Calculated properties

| Formula | Space group | System | Functional | Remark | Result |
|---|---|---|---|---|---|
| polar orthorhombic (Pca21) Hf0.5Zr0.5O2 with Ga on 12.5% of the cation sites and compensating vacancies on 3.12% of the O sites | - | (001) film at 0% biaxial strain, one quasi-random Hf14Zr14Ga4O62 cell, uniform polarization reversal with oxygen crossing the cation planes, through Pbcm | HSE06 on r²SCAN+rVV10 geometries | includes an atom's hop to another site | theoretical band gap (at the transition state) 5.09 eV |
| cubic Rh | Fm-3m | titanium atoms randomly occupying rhodium lattice sites, 2.9 per 100 lattice sites | r²SCAN on PBEsol geometries | - | approximate Rh share of the projected DOS at the Fermi level 99 %; approximate Ti share of the projected DOS at the Fermi level 1 % |
| second transition state in the aqueous cleavage of the B-O bond of BF2-OSi(OH)3 (a cluster model of borosilicate glass) by HF2⁻ with NH4⁺ | - | 3 further explicit waters, etchant at 1 mol/L, its parts already together, associative path; at this point: H transfer | ωB97M-V/SMD//B3LYP-D4 | - | Wiberg index of the scissile B–O bond to the leaving group 0.58; IAO-derived charge of the boron center 1.10 e; IAO-derived partial atomic charge on the O being displaced -0.73 e |
| gaseous FeI2(CO)4 | - | name: tetracarbonyldiiodoiron | binary-encounter-Bethe (BEB) theory on G0W0 levels//ωB97X-D3(BJ) | not checked against measurements | maximum total electron-impact ionization cross section 25.2 Å²; peak position of the electron-impact ionization cross section 78 eV |
| capacitor at V = 0 (film: wurtzite ZnO (0001), both electrodes: IrO<sub>2</sub> (101) with O termination) | - | 8 cation planes thick, rutile IrO2 strained to fit the film, abrupt single-domain model, planes counted from the interface that the polarization points away from | r²SCAN+rVV10 | not checked against measurements | out-of-plane component of the cation–anion relative polar displacement for cation layer 7 0.60 Å; out-of-plane component of the cation–anion relative polar displacement for cation layer 8 0.61 Å |
| outward diffusion of N at the ferromagnetic Ni(111) surface | - | 2.1 N atoms/nm², from its most stable site 2.15 to 4.3 Å deep to that up to 2.15 Å deep | RPBE + harmonic transition-state theory on rescaled rev-vdW-DF2 geometries and vibrations | the same calculation in rev-vdW-DF2 missed its lab check | common logarithm of the first-order rate constant (s⁻¹) at 200 °C -3.0; common logarithm of the first-order rate constant (s⁻¹) at 300 °C -0.2; common logarithm of the first-order rate constant (s⁻¹) at 400 °C 1.8 |
| the product complex of the gas-phase silylation Ti(CH3CH(CH3)O)4 + SiH4 → Ti(CH3CH(CH3)O)3(SiH3) + CH3CH(CH3)OH | - | singlet | ωB97X-D3(BJ) | - | separation of the hydrogen and oxygen atoms between which the reaction forms a bond 0.97 Å; Mayer bond order (MBO) of the H–O bond created during the reaction 0.91 |
| surface reaction Al(CH<sub>3</sub>)<sub>2</sub>Cl(ads) → Al(CH<sub>3</sub>)<sub>2</sub>(ads) + Cl(ads) on Al/Sc-terminated Al<sub>3</sub>Sc(111) with 10.3 Sc adatoms per nm² | - | 1.16 nm² cell | harmonic transition-state theory on optB88-vdW//rev-vdW-DF2 | the same calculation in rev-vdW-DF2 missed its lab check on clean surfaces' barriers; the surface itself rearranges; the program warned about an electronic state; an adsorbed state may be short-lived; it may split as it lands; no saddle was found on the path; may be too fast, as any rise to the separated fragments isn't counted | log₁₀ of the forward rate constant k<sub>f</sub> (s⁻¹) at 200 °C 12.4; log₁₀ of the forward rate constant k<sub>f</sub> (s⁻¹) at 300 °C 12.7; log₁₀ of the forward rate constant k<sub>f</sub> (s⁻¹) at 400 °C 13.0 |